Simulation summary

1. yttrium cobalt oxide Y<sub>3</sub>CoO<sub>6</sub> (Cmc2<sub>1</sub>), (110) surface: r2SCAN E<sub>vac</sub> − E<sub>VBM</sub> 4.32 eV
2. Ba2SrWO6 (Fm-3m): r2SCAN net magnetization 0.00 μ_B/atom